Calculated properties

[a hydrogen-like model (on r2SCAN's band mass)] Ti2ON2 (space group P1), O antisite on the N site (remark: a hydrogen-like estimate): donor energy level below the bottom of the conduction band = 0.00 eV, deepest defect level measured from the nearest band edge = 0.00 eV